Calculated properties

Ca2HfGeO6 [P4/mmm] was studied in DFT-PBE (remark: doubtful: it includes the strain energy of another functional's geometry), where its ΔE_f equals -2.6 eV per atom. alpha-gallium sesquioxide ((0001) in-plane biaxial strain of -2.4%) was studied in HSE06@PBE, where its calculated band-gap energy equals 4.9 eV. When unstrained Ga2O3 (α, corundum, R-3c) is measured, the band gap is 5.1 eV.